First-principles data

SnTe$_{2}$S$_{6}$(20-1) slab (C2/m), outermost layer 2 S, subsurface S, from the bulk band edges | r2SCAN+rVV10 | electron affinity 5.19 eV
GaVO4 (Cmcm), Si on Ga's site | r2SCAN with HSE06 band edges (remark: further charges may be stable) | spectral width of the emission at T = 300 K (h⁺ capture, initial q = 0) 0.59 eV